DFT results

According to r²SCAN+rVV10, C<sub>18</sub>H<sub>20</sub>N<sub>8</sub>O<sub>2</sub>Pt (P-1, no. 2) has a 2p-projected electron count per N site in the occupied bands of 3.6, a mean energy of the filled nitrogen 2p states measured from the valence band edge of -3.77 eV, a 1s-projected electron count per H site in the occupied bands of 0.6 and a mean energy of the filled hydrogen 1s states measured from the valence band edge of -5.82 eV.
At the r2SCAN level, Y5Ir2Ga (I4/mcm) shows a 4p-projected electron count per Ga site in the occupied bands of 2.7 and a Ga 4p-band center vs. E<sub>F</sub> (occupied states) of -1.54 eV.